{"formula": "regular Si-O bond near the interface of HfO2/SiO2 on Si0.75Ge0.25(001) strained to Si", "case": "0.5 Å into the amorphous SiO2 from interface 1, the upper (001) face of Si0.75Ge0.25 against SiO2, total charge 0, reaction: Si-O + HF → Si-F + H-O", "xc": "DFT (r2SCAN)", "remark": "one path at one site in one model; only H's modes are counted, with one too many at the saddle; not checked against measurements", "zero-point energy contribution to the forward reaction barrier for hydrogen (¹H) [eV]": -0.075, "zero-point energy correction to the forward activation energy, with deuterium [eV]": -0.053, "zero-point energy correction to the reverse barrier for hydrogen [eV]": -0.086, "ΔZPE of the reverse barrier with deuterium [eV]": -0.061, "reaction-energy shift from zero-point motion for ¹H [eV]": 0.011, "change in reaction energy due to zero-point energy, deuterated [eV]": 0.008}
{"formula": "interface between SiO2 and Si(001) in model 3", "case": "Si dangling bond (backed by three Si, a model of the Pb1 centre) near the interface, 1.0 Å into the Si from interface 1, total charge +1, reaction: Si-H → bare Si + H in a nearby bond", "xc": "DFT (r2SCAN)", "remark": "one path at one site in one model; only H's modes are counted; the same calculation in HSE06 missed its lab check", "zero-point energy contribution to the forward reaction barrier for hydrogen (¹H) [eV]": -0.068, "zero-point energy correction to the forward activation energy, with deuterium [eV]": -0.048, "zero-point energy correction to the reverse barrier for hydrogen [eV]": -0.050, "ΔZPE of the reverse barrier with deuterium [eV]": -0.035, "reaction-energy shift from zero-point motion for ¹H [eV]": -0.018, "change in reaction energy due to zero-point energy, deuterated [eV]": -0.013}
{"formula": "V_O near the a-SiO2/a-InGaZnO4 interface, model 2", "case": "6.4 Å into the amorphous InGaZnO4 from interface 2, total charge +2, reaction: H in the O vacancy + H on a nearby anion → the vacancy + H2", "xc": "DFT (r2SCAN)", "remark": "one path at one site in one model; an end point may not be fully relaxed; only H's modes are counted; not checked against measurements", "zero-point energy contribution to the forward reaction barrier for hydrogen (¹H) [eV]": -0.121, "zero-point energy correction to the forward activation energy, with deuterium [eV]": -0.086, "zero-point energy correction to the reverse barrier for hydrogen [eV]": -0.058, "ΔZPE of the reverse barrier with deuterium [eV]": -0.041, "reaction-energy shift from zero-point motion for ¹H [eV]": -0.063, "change in reaction energy due to zero-point energy, deuterated [eV]": -0.045}
{"formula": "Si DB (Si_3 back-bonded) near SiO2/Si0.75Ge0.25(001), with Si0.75Ge0.25 strained to Si", "case": "0.8 Å into the Si0.75Ge0.25 from interface 2, total charge +1, reaction: Si-H + H in a bond of the channel → bare Si + H2", "xc": "DFT (r2SCAN)", "remark": "one path at one site in one model; the reactants have a lower arrangement; only H's modes are counted; the same calculation in HSE06 missed its lab check", "zero-point energy contribution to the forward reaction barrier for hydrogen (¹H) [eV]": -0.068, "zero-point energy correction to the forward activation energy, with deuterium [eV]": -0.048, "zero-point energy correction to the reverse barrier for hydrogen [eV]": -0.011, "ΔZPE of the reverse barrier with deuterium [eV]": -0.008, "reaction-energy shift from zero-point motion for ¹H [eV]": -0.057, "change in reaction energy due to zero-point energy, deuterated [eV]": -0.040}
{"formula": "an O vacancy near the interface of Si4O5N2 on Si(001)", "case": "4.7 Å into the amorphous Si4O5N2 from interface 1, total charge 0, reaction: among the atoms of Si-Si + H2, a step that breaks H-H and forms Si-H and Si-H", "xc": "DFT (r2SCAN)", "remark": "one path at one site in one model; a more direct path may be much lower; may include a change elsewhere in the stack; only H's modes are counted; not checked against measurements", "zero-point energy contribution to the forward reaction barrier for hydrogen (¹H) [eV]": 0.016, "zero-point energy correction to the forward activation energy, with deuterium [eV]": 0.011, "zero-point energy correction to the reverse barrier for hydrogen [eV]": -0.103, "ΔZPE of the reverse barrier with deuterium [eV]": -0.073, "reaction-energy shift from zero-point motion for ¹H [eV]": 0.119, "change in reaction energy due to zero-point energy, deuterated [eV]": 0.084}